{"compound": "underdense amorphous InGaZnO₄ of density 4.75 g/cm³", "system": "O atom (bonded to 1 In and 3 Zn at 2.00 to 2.20 Å), pristine, quenched model 3", "method": "r2SCAN", "remark": "such values missed their lab check; a learned potential made the glass", "quadrupole coupling C_Q of ¹⁷O [MHz]": 4.55, "field-gradient asymmetry η": 0.65}
{"compound": "GaN capped with SiO₂ on its polar surfaces", "system": "model's 26 Si atoms bonded to four O in the amorphous SiO2 in a stack", "method": "PBEsol on HSE06 geometries", "remark": "atoms' shifts narrowly missed their lab check; one small model of the interface; the frozen core made Si's shifts 12% too large in test molecules", "mean initial-state Si 2p binding-energy shift (relative to the mean line inside the amorphous SiO2) [eV]": -0.10, "lowest initial-state Si 2p binding-energy shift (relative to the mean line inside the amorphous SiO2) [eV]": -0.67, "highest initial-state Si 2p binding-energy shift (relative to the mean line inside the amorphous SiO2) [eV]": 0.34}
{"compound": "an isolated pair of neutral He and Pd atoms", "system": "lowest electronic state found, head-on collision, by centre-of-mass energy", "method": "scalar-relativistic MP2", "remark": "not checked against measurements", "distance of closest approach (at 1 eV) [Å]": 1.456, "distance of closest approach (at 3 eV) [Å]": 1.278, "distance of closest approach (at 10 eV) [Å]": 1.064, "distance of closest approach (at 30 eV) [Å]": 0.851, "distance of closest approach (at 100 eV) [Å]": 0.621, "distance of closest approach (at 300 eV) [Å]": 0.4404}
{"compound": "subsurface interstitial H under the Ru/Si-terminated CsCl-type RuSi(110) surface", "system": "H coverage 9.6 atoms/nm² (7 per cell), most weakly bound atom at its most stable subsurface site within 2.15 Å of the surface, the rest staying adsorbed", "method": "r2SCAN+rVV10 on rescaled rev-vdW-DF2 geometries", "remark": "the same calculation in rev-vdW-DF2 missed its lab check on pure metals", "energy relative to H on the surface [eV]": 1.36}